rhombohedral InGa$_{3}$O$_{6}$ in No. 146 was studied in GGA-PBEsol, where its mean electron effective mass equals 0.20 m_e.